crystal; symmetry; method; remark; result; experimental value
Gd2PtAl6Si4; R-3m; r2SCAN; the magnetic order is undecided; "maximum local magnetic moment 7.07 μ_B; spontaneous magnetization 0.65 T; absolute DOS spin polarization at EF 8 %; lowest energy among non-FM spin configurations, referenced to FM 1 meV per magnetic atom"; -
Li4P4O8N4H4·4H2O; P-1, #2; r2SCAN; -; magnetic moment per atom 0.00 μB per atom; -
BiAlO3; Cm, #8; G0W0 from r2SCAN, before the exciton; -; computed QP gap Eg (G₀W₀, no e–h interaction) 3.55 eV; -
CsIr2SbAs; I4mm; r2SCAN; -; "density 9.08 g/cc; formation energy ΔEcp relative to the most competing phases -7 meV per atom; cohesive energy (E_coh) 4.56 eV/atom; electronic density of states at the Fermi level N(EF) 0.26 per eV per atom"; -
Li3SbS4; I-43m, #217; r2SCAN; -; "density 2.79 g/cc; formation energy ΔEcp relative to the most competing phases 156 meV per atom; cohesive energy (E_coh) 3.23 eV/atom"; -
TiRuSn4; P6222, #180; r2SCAN; -; volume 20.6 Å³/atom; -
VCoNi; Imm2, #44; r2SCAN; -; enthalpy of formation -0.08 eV/atom; -
GdOF; R-3m, #166; r2SCAN; -; "density 7.70 g/cc; formation energy ΔEcp relative to the most competing phases -43 meV per atom; cohesive energy (E_coh) 6.69 eV/atom"; GdOF (phase not stated): density 7.67 g/cm³
FeAl2O4; I41/amd, #141; PBEsol+DMFT at 600 K; -; magnetic-ion contribution to the states at the poorer edge of that gap 78 %; -
Na2SiB3; R-3m; r2SCAN; -; magnetic moment per atom 0.00 μB per atom; -
PaIrGe; Pnma, #62; r2SCAN; -; enthalpy of formation -0.91 eV/atom; -
BeZr6Br12; R-3, #148; diffusion Monte Carlo on cohesion (with LDA's fixed nodes); -; diffusion Monte Carlo cohesive energy 4.28 eV/atom; -
Na3VO4; P-43m; r2SCAN; -; "density 2.61 g/cc; formation energy ΔEcp relative to the most competing phases 42 meV per atom; cohesive energy (E_coh) 4.71 eV/atom"; Na3VO4 (cubic): density 2.722 g/cm³
TiRhP; Pnma, #62; r2SCAN; -; "density 7.36 g/cc; formation energy ΔEcp relative to the most competing phases -180 meV per atom; cohesive energy (E_coh) 5.75 eV/atom; electronic density of states at the Fermi level N(EF) 0.14 per eV per atom"; -
VOF3; P42nm; HSE06+D3; -; enthalpy of formation -2.65 eV/atom; -
LiScSe2; P-3m1, #164; HSEsol; -; enthalpy of formation -1.82 eV/atom; -